Sc-Ru-Cu-Sn compound ScRuCuSn (F-43m, No. 216); PET-OMat-S (machine-learned potential); bulk modulus B: 130 GPa